the aqueous cleavage of the Si-N bond of SiCl(OH)2-NHSiH3 (a cluster model of nitride with leftover Cl) by acid hydrolysis with H3O⁺, 3 further explicit waters, etchant at 1 mol/L, associative path / ωB97M-V/SMD//B3LYP-D4 (remark: this method missed its lab check) / electronic energy of the entrance-channel complex relative to the separated-reactant asymptote -36.5 kJ mol⁻¹ / electronic energy of TS1 (Si–O bond formation) relative to the isolated reactants -21.2 kJ mol⁻¹ / electronic energy of the first intermediate (adduct) relative to the separated reactants -53.3 kJ mol⁻¹ / second-step (H transfer) transition-state electronic energy relative to the reactants at infinite separation -35.2 kJ mol⁻¹ / electronic energy of the second reaction intermediate (adduct) measured from the reactants at infinite separation -71.3 kJ mol⁻¹ / E<sub>elec</sub>(TS3, Si–N cleavage) − ΣE_elec(isolated reactants) -34.5 kJ mol⁻¹
the aqueous oxidation of the Si-H bond of Si(NH2)3-H (a cluster model of hydrogen-rich nitride or polysilazane) by peracetic acid, 3 further explicit waters, etchant at 1 mol/L, multistep oxidation / ωB97M-V/SMD//B3LYP-D4 (remark: this method missed its lab check) / electronic energy of the entrance-channel complex relative to the separated-reactant asymptote -45.2 kJ mol⁻¹ / E<sub>el</sub>(adduct intermediate) − E<sub>el</sub>(separated reactants) -97.1 kJ mol⁻¹ / electronic energy of the second transition state relative to the separated reactants (H-O forms, Si-H breaks and O-O breaks) -32.0 kJ/mol / relative electronic energy of the product complex (separated reactants set to zero) -610.2 kJ mol⁻¹
aqueous-phase scission of the silicon–oxygen bond in Si(OSiH<sub>3</sub>)(OH)<sub>2</sub>-OSiH<sub>3</sub> (a molecular model for SiO<sub>2</sub>) by H<sub>2</sub>O<sub>2</sub> (whose oxygen–oxygen bond stays intact), 1 M etchant, 3 more waters treated explicitly, associative channel / ωB97M-V/SMD//B3LYP-D4 (remark: this method missed its lab check) / electronic energy of the entrance-channel complex relative to the separated-reactant asymptote -44.5 kJ mol⁻¹ / electronic energy ΔE of transition state 1 (hydrogen transfer and Si–O bond formation) referenced to the free reactants 4.9 kJ mol⁻¹ / electronic energy of the first intermediate (adduct) relative to the separated reactants 3.4 kJ mol⁻¹ / second-step (H transfer) transition-state electronic energy relative to the reactants at infinite separation 16.7 kJ mol⁻¹ / electronic energy of the second reaction intermediate (adduct) measured from the reactants at infinite separation 9.9 kJ mol⁻¹ / E<sub>elec</sub>(TS3, Si–O cleavage) − ΣE_elec(isolated reactants) 14.9 kJ mol⁻¹
Si-N bond-breaking reaction in wet etching of silicon nitride by aqueous F⁻ (cluster model Si(NH<sub>2</sub>)<sub>3</sub>-NHSiF<sub>3</sub>), 1 M etchant, 3 more waters treated explicitly, associative channel / ωB97M-V/SMD//B3LYP-D4 (remark: this method missed its lab check) / electronic energy of the entrance-channel complex relative to the separated-reactant asymptote -45.0 kJ mol⁻¹ / electronic energy of TS1 (Si–F bond formation) relative to the isolated reactants -17.8 kJ mol⁻¹ / E<sub>el</sub>(adduct intermediate) − E<sub>el</sub>(separated reactants) -39.1 kJ mol⁻¹ / ΔE<sub>elec</sub> of the Si–N bond-breaking transition state TS2 vs. separated reactants 12.0 kJ mol⁻¹ / relative electronic energy of the product complex (separated reactants set to zero) -58.1 kJ mol⁻¹
silicon–fluorine bond hydrolysis in SiH<sub>3</sub>-F by liquid water, in neat water with 3 additional explicit waters, associative route / ωB97M-V/SMD//B3LYP-D4 (remark: this method missed its lab check) / electronic energy of the entrance-channel complex relative to the separated-reactant asymptote -12.6 kJ mol⁻¹ / electronic energy of the first intermediate (adduct) relative to the separated reactants -23.2 kJ mol⁻¹ / electronic energy of TS2 (2 H transfers) relative to the separated reactants 21.4 kJ mol⁻¹ / electronic energy of the second reaction intermediate (adduct) measured from the reactants at infinite separation 20.8 kJ mol⁻¹ / electronic energy of the third transition state relative to the separated reactants (Si-F breaks and 2 H transfers) 23.1 kJ/mol / relative electronic energy of the product complex (separated reactants set to zero) -2.6 kJ mol⁻¹
borosilicate glass B-O scission by H<sub>3</sub>PO<sub>4</sub> (aqueous, cluster model B(OH)F-OSi(OH)<sub>3</sub>), 1 M etchant, 3 more waters treated explicitly, associative channel / ωB97M-V/SMD//B3LYP-D4 (remark: this method missed its lab check) / electronic energy of the entrance-channel complex relative to the separated-reactant asymptote -48.8 kJ mol⁻¹ / ΔE<sub>elec</sub> of TS1 (B–O formation, 2 H transfers) vs. separated reactants -44.7 kJ mol⁻¹ / electronic energy of the first intermediate (adduct) relative to the separated reactants -81.3 kJ mol⁻¹ / electronic energy of TS2 (2 H transfers) relative to the separated reactants -35.9 kJ mol⁻¹ / electronic energy of the second reaction intermediate (adduct) measured from the reactants at infinite separation -46.1 kJ mol⁻¹ / E<sub>elec</sub>(TS3, B–O cleavage) − ΣE_elec(isolated reactants) -37.8 kJ mol⁻¹
the aqueous cleavage of the Si-O bond of Si(OSiH3)2(OH)-OSiH3 (a cluster model of SiO2) by HCl, 3 further explicit waters, etchant at 1 mol/L, its parts already together, direct path with no adduct / ωB97M-V/SMD//B3LYP-D4 (remark: this method missed its lab check) / electronic energy of the entrance-channel complex relative to the separated-reactant asymptote -42.0 kJ mol⁻¹ / electronic energy of the transition state relative to the separated reactants (Si-Cl forms, Si-O breaks and 2 H transfers) 31.0 kJ/mol / relative electronic energy of the product complex (separated reactants set to zero) 6.3 kJ mol⁻¹
Si–Br bond-breaking reaction in water between NH<sub>3</sub> and the Si(SiH<sub>3</sub>)<sub>3</sub>–Br cluster model of halogen-etched Si, 1 M etchant, 3 more waters treated explicitly, associative channel / ωB97M-V/SMD//B3LYP-D4 (remark: this method missed its lab check) / electronic energy of the entrance-channel complex relative to the separated-reactant asymptote -33.3 kJ mol⁻¹ / electronic energy of TS1 (Si–N bond formation) relative to the isolated reactants -18.3 kJ mol⁻¹ / E<sub>el</sub>(adduct intermediate) − E<sub>el</sub>(separated reactants) -82.0 kJ mol⁻¹ / relative electronic energy of the product complex (separated reactants set to zero) -63.1 kJ mol⁻¹